isolated neutral Si–Cu diatomic system, lowest electronic state found, spin-unrestricted
functional: scalar-relativistic r2SCAN
number of excess majority-spin electrons at a distance of 1.8 Å: 1
number of excess majority-spin electrons at a distance of 2 Å: 1

β-Si3N4(10-10) with 4.5 NH2 and 4.5 NH per nm², band of the N-H stretch of NH bonded to two Si (6 modes per cell), 1.3 nm² cell
functional: PBEsol
remark: not checked against measurements
integrated IR absorption intensity per cell, polarised along the surface normal: 19 km/mol